Q: What does BEEF-vdW on rev-vdW-DF2 geometries give for an ordered monolayer of the phosphonic acid C4H11O3P (R-PO(OH)2 → RPO3* + H2, R = butyl) on bare Al(111) substrate (3.63 molecules/nm², 1 per cell) (remark: not checked against measurements)?
A: The surface work function prior to functionalisation is 4.29 eV.

Q: What does DFT (PBEsol) give for the Si adatom on Si-terminated MnP-type PdSi(001) (ideal cut, lowest-energy termination) (remark: the same calculation in r2SCAN missed its lab check on pure metals' adatoms; a lower path may exist; a lower form of the defect may exist; may depend on the cell's size; this ideal face wouldn't be stable in equilibrium)?
A: The migration energy Em for motion along [010] is 1.19 eV, the migration barrier along [010] relative to the lowest metastable state on the path is 0.60 eV, the transition state energy ETS along [010] with the unreconstructed defect as the energy zero is 0.98 eV, the migration barrier across [010] is 1.41 eV, the transition-state energy above the lowest-lying metastable state on the migration path across [010] is 1.39 eV and the TS energy across [010] relative to the unreconstructed defect is 1.19 eV.

Q: What does rev-vdW-DF2 give for an ordered monolayer of the carboxylic acid C12H24O3 (R-COOH → RCOO* + ½ H2, R = 11-hydroxyundecyl) on bare Ir(111) substrate (5.24 molecules/nm², 1 per cell)?
A: The number of gauche defects in the chains is 0 per cell, the average number of bonds between adsorbate and surface, Nb is 2 per molecule and the average O(molecule)–Ir(surface) bond distance is 2.12 Å.

Task: estimate the DFT (r2SCAN) result for polar orthorhombic (Pca21) ZrO2 with Ho on 12.5% of the cation sites and compensating vacancies on 3.12% of the O sites (stress-free, one quasi-random Zr28Ho4O62 cell, single domain, axis 1 the long one and 3 along the polarization as counted from fluorite) (remark: not checked against measurements; a more distorted form of the stress-free polar phase is lower).
Answer: piezoelectric coefficient e33 -0.88 C/m2, piezoelectric coefficient e31 -0.66 C/m2, piezoelectric coefficient e32 -1.23 C/m2, piezoelectric coefficient e15 -0.02 C/m2 and piezoelectric coefficient e24 0.77 C/m2

Q: What does PBEsol ΔSCF on r²SCAN+rVV10 geometries give for a surface Hf atom (bonded to 6 O, and to N of the adsorbate; 0.9 Å below the adsorbate-free surface's top heavy atom; one of 3 alike) beside the adsorbed product of the step Sn(NMe2)4 → Sn(NMe2)3* + NMe2* on clean m-HfO₂(1̄11) (adsorbate coverage of 0.76 per nm²) (remark: its lab check passed, but had no case like this; the product may have lower forms; less sure for a transition metal in a compound)?
A: The Hf 4f7/2 chemical shift referenced to the substrate's own Hf 4f7/2 line is 0.02 eV.

Q: What does rev-vdW-DF2//r²SCAN+rVV10 give for the etch step (*Ge)(*GeH)(*Si)Si(OH) + HCl(g) → (*Ge)(*Si)SiCl(OH) + *GeH2 (HCl breaking the Si-Ge dimer bond) on (100) surface of Si₀.₅Ge₀.₅ whose dimers each carry OH on silicon and H on germanium, on alternate sides of the row (Si site, nearest neighbors before the step: O 1.66 Å, Si 2.36 Å, Ge 2.40 Å, Ge 2.46 Å, bond broken: 2.46 Å, cell area: 1.22 nm²) (remark: not checked against measurements; one random arrangement of the alloy)?
A: The reactant adsorption energy (negative if bound) is -0.47 eV and the energy change on forming the product from the separated reactants is -1.01 eV.

Q: What does DD-RSH-CAM give for Rh on Zn's site in zinc-blende ZnS (F-43m)?
A: The photoluminescence linewidth at 300 K for recombination of a valence-band hole with the defect in charge state -1 is 0.38 eV.

Task: estimate the LAK on r²SCAN geometries result for an O atom (bonded to 1 In and 2 Ga; 1.77 Å from the defect) at interstitial H (charge +1; as a hydroxyl; nearest metals Ga at 2.5 Å, In at 2.6 Å, Ga at 2.6 Å, In at 2.7 Å and In at 2.9 Å) in amorphous In-Ga-O with In:Ga = 1:2 (remark: such values missed their lab check; a learned potential made the glass).
Answer: C_Q(¹⁷O) 4.63 MHz